Computed values

HfO<sub>2</sub>-Al<sub>2</sub>O<sub>3</sub>-Ta<sub>2</sub>O<sub>5</sub> glass (19.2 mol% Al<sub>2</sub>O<sub>3</sub> and 13.2 mol% Ta<sub>2</sub>O<sub>5</sub>, balance HfO<sub>2</sub>) | r²SCAN+rVV10 (remark: a learned potential made the glass) | mean Born charge (Al) 3.07 e | mean Born charge (Hf) 4.89 e | mean Born charge (O) -2.29 e | mean Born charge (Ta) 5.44 e
Bi<sub>2</sub>O<sub>3</sub>-doped TiO<sub>2</sub> glass (18.3 mol% Bi<sub>2</sub>O<sub>3</sub>) | r²SCAN+rVV10 (remark: a learned potential made the glass) | mean Born charge (Bi) 4.57 e | mean Born charge (O) -2.71 e | mean Born charge (Ti) 5.18 e
Ga<sub>0.68</sub>In<sub>0.25</sub>Zn<sub>0.07</sub>O<sub>1.465</sub> glass | r²SCAN+rVV10 (remark: a learned potential made the glass) | mean Born charge (Ga) 2.94 e | mean Born charge (In) 3.22 e | mean Born charge (O) -2.01 e | mean Born charge (Zn) 2.16 e
Al<sub>2</sub>O<sub>3</sub>-doped ZnO glass (11.1 mol% Al<sub>2</sub>O<sub>3</sub>) | r²SCAN+rVV10 (remark: a learned potential made the glass) | mean Born charge (Al) 2.67 e | mean Born charge (O) -1.98 e | mean Born charge (Zn) 2.06 e
amorphous In64Ga23Hf13 oxide | r²SCAN+rVV10 (remark: a learned potential made the glass) | mean Born charge (Ga) 2.95 e | mean Born charge (Hf) 4.92 e | mean Born charge (In) 3.29 e | mean Born charge (O) -2.19 e
amorphous Bi39Ta33Hf28 oxide | r²SCAN+rVV10 (remark: a learned potential made the glass) | mean Born charge (Bi) 4.31 e | mean Born charge (Hf) 5.17 e | mean Born charge (O) -2.57 e | mean Born charge (Ta) 5.89 e
amorphous In92Sn8 oxide | r²SCAN+rVV10 (remark: a learned potential made the glass) | mean Born charge (In) 3.27 e | mean Born charge (O) -2.17 e | mean Born charge (Sn) 4.05 e
amorphous As23Sb23Se54 | r²SCAN+rVV10 (remark: a learned potential made the glass) | mean Born charge (As) 1.14 e | mean Born charge (Sb) 2.99 e | mean Born charge (Se) -1.74 e
amorphous In57Zn22Sn13Ga8 oxide | r²SCAN+rVV10 (remark: a learned potential made the glass) | mean Born charge (Ga) 3.00 e | mean Born charge (In) 3.25 e | mean Born charge (O) -2.11 e | mean Born charge (Sn) 3.95 e | mean Born charge (Zn) 2.16 e
HfO<sub>2</sub>-Nb<sub>2</sub>O<sub>5</sub>-Sc<sub>2</sub>O<sub>3</sub>-ZrO<sub>2</sub> glass (13.8 mol% Nb<sub>2</sub>O<sub>5</sub>, 6 mol% Sc<sub>2</sub>O<sub>3</sub> and 6 mol% ZrO<sub>2</sub>, balance HfO<sub>2</sub>) | r²SCAN+rVV10 (remark: a learned potential made the glass) | mean Born charge (Hf) 5.10 e | mean Born charge (Nb) 5.82 e | mean Born charge (O) -2.50 e | mean Born charge (Sc) 3.98 e | mean Born charge (Zr) 5.23 e
Si<sub>0.75</sub>Zr<sub>0.25</sub>O<sub>0.69</sub>N<sub>0.88</sub> glass | r²SCAN+rVV10 (remark: a learned potential made the glass) | mean Born charge (N) -2.51 e | mean Born charge (O) -2.13 e | mean Born charge (Si) 3.36 e | mean Born charge (Zr) 4.50 e
Hf<sub>0.5</sub>Si<sub>0.5</sub>O<sub>0.8</sub>N<sub>0.8</sub> glass | r²SCAN+rVV10 (remark: a learned potential made the glass) | mean Born charge (Hf) 4.64 e | mean Born charge (N) -2.75 e | mean Born charge (O) -2.31 e | mean Born charge (Si) 3.43 e
Al<sub>2</sub>O<sub>3</sub>-SnO<sub>2</sub>-In<sub>2</sub>O<sub>3</sub> glass (28.1 mol% Al<sub>2</sub>O<sub>3</sub> and 20 mol% In<sub>2</sub>O<sub>3</sub>, balance SnO<sub>2</sub>) | r²SCAN+rVV10 (remark: a learned potential made the glass) | mean Born charge (Al) 2.89 e | mean Born charge (In) 3.28 e | mean Born charge (O) -2.01 e | mean Born charge (Sn) 3.95 e
amorphous Ge36Si14Se50 | r²SCAN+rVV10 (remark: a learned potential made the glass) | mean Born charge (Ge) 1.48 e | mean Born charge (Se) -1.71 e | mean Born charge (Si) 2.20 e
ZrO<sub>2</sub>-TeO<sub>2</sub> glass (39 mol% ZrO<sub>2</sub>, balance TeO<sub>2</sub>) | r²SCAN+rVV10 (remark: a learned potential made the glass) | mean Born charge (O) -2.24 e | mean Born charge (Te) 4.04 e | mean Born charge (Zr) 5.21 e
amorphous In40Zn40Ga10Sn10 oxide | r²SCAN+rVV10 (remark: a learned potential made the glass) | mean Born charge (Ga) 2.89 e | mean Born charge (In) 3.25 e | mean Born charge (O) -2.10 e | mean Born charge (Sn) 3.96 e | mean Born charge (Zn) 2.16 e
Al<sub>0.65</sub>Si<sub>0.35</sub>O<sub>1.22</sub>N<sub>0.3</sub> glass | r²SCAN+rVV10 (remark: a learned potential made the glass) | mean Born charge (Al) 2.80 e | mean Born charge (N) -2.17 e | mean Born charge (O) -1.85 e | mean Born charge (Si) 3.16 e
Y<sub>2</sub>O<sub>3</sub>-SiO<sub>2</sub>-Al<sub>2</sub>O<sub>3</sub> glass (29.3 mol% Y<sub>2</sub>O<sub>3</sub> and 21.1 mol% Al<sub>2</sub>O<sub>3</sub>, balance SiO<sub>2</sub>) | r²SCAN+rVV10 (remark: a learned potential made the glass) | mean Born charge (Al) 2.73 e | mean Born charge (O) -1.96 e | mean Born charge (Si) 3.19 e | mean Born charge (Y) 3.66 e
amorphous Nb58Si42 oxide | r²SCAN+rVV10 (remark: a learned potential made the glass; the cells have voids) | mean Born charge (Nb) 5.64 e | mean Born charge (O) -2.12 e | mean Born charge (Si) 3.81 e
amorphous Si50La33B17 oxide | r²SCAN+rVV10 (remark: a learned potential made the glass) | mean Born charge (B) 2.24 e | mean Born charge (La) 3.99 e | mean Born charge (O) -1.89 e | mean Born charge (Si) 3.24 e
amorphous Al73Hf20Y7 oxide | r²SCAN+rVV10 (remark: a learned potential made the glass) | mean Born charge (Al) 2.82 e | mean Born charge (Hf) 4.62 e | mean Born charge (O) -2.03 e | mean Born charge (Y) 3.70 e
La<sub>2</sub>O<sub>3</sub>-doped SiO<sub>2</sub> glass (15.6 mol% La<sub>2</sub>O<sub>3</sub>) | r²SCAN+rVV10 (remark: a learned potential made the glass) | mean Born charge (La) 3.91 e | mean Born charge (O) -1.85 e | mean Born charge (Si) 3.27 e
Nb<sub>2</sub>O<sub>5</sub>-Bi<sub>2</sub>O<sub>3</sub> glass (29 mol% Bi<sub>2</sub>O<sub>3</sub>, balance Nb<sub>2</sub>O<sub>5</sub>) | r²SCAN+rVV10 (remark: a learned potential made the glass) | mean Born charge (Bi) 4.56 e | mean Born charge (Nb) 5.96 e | mean Born charge (O) -2.52 e
ZnO-HfO<sub>2</sub>-SnO<sub>2</sub> glass (17 mol% HfO<sub>2</sub> and 17 mol% SnO<sub>2</sub>, balance ZnO) | r²SCAN+rVV10 (remark: a learned potential made the glass) | mean Born charge (Hf) 4.93 e | mean Born charge (O) -2.20 e | mean Born charge (Sn) 4.02 e | mean Born charge (Zn) 2.17 e